DFT results

## SnC in P6₃mc, -1.5% [11̄00] uniaxial strain
PBEsol results
mean transverse strain ε_trans: 0.329 %

## PdAuAg₆ in P4/mmm, -3% [001] uniaxial strain
r²SCAN results
mean transverse strain ε_trans: 1.378 %

## La₂AgCuSi₂ in P6̄m2, -0.8% [0001] uniaxial strain
PBEsol results
mean transverse strain ε_trans: 0.199 %

## RuRhCo₈ in P3m1, +2% [112̄0] uniaxial strain
PBE results
mean transverse strain ε_trans: -0.575 %

## Nb₃Mo₃Co₇ in R3m, +1% [0001] uniaxial strain
LDA results
mean transverse strain ε_trans: -0.253 %

## TiNbCo6 in P4/mmm, +1% uniaxial strain along [001]
PBEsol results
mean transverse strain ε_trans: -0.343 %

## ordered Ga₀.₆Al₀.₄N in I4̄m2, +0.5% [001] uniaxial strain
PBE results
mean transverse strain ε_trans: -0.170 %

## ordered Ga₀.₇₅Al₀.₂₅As in R3m, +3% [11̄00] uniaxial strain
PBEsol results
mean transverse strain ε_trans: -0.674 %